Simulation summary

* gas-phase dissociative ionization e⁻ + Te(NEt2)(OH) → Te(NEt2)⁺ + OH + 2 e⁻: PBE0-D3(BJ)//ωB97X-D3(BJ) (remark: not checked against measurements; a ground state's spin is unsure) 0 K thermochemical limit for the reaction 9.87 eV
* zinc-blende gallium phosphide, V_P, overall spin moment 0 μB when the defect charge is -1, 1 μB when it is -2: r2SCAN meta-GGA (remark: one charge is never the lowest (negative U); such barriers missed their lab check, and real ones can be far lower) electron capture barrier E_b (classical, CCD, initial charge state q = -1) 0.02 eV, Marcus activation energy for electron capture by the defect in charge state -1 0.03 eV, Marcus barrier for hole capture in charge state -2 1.99 eV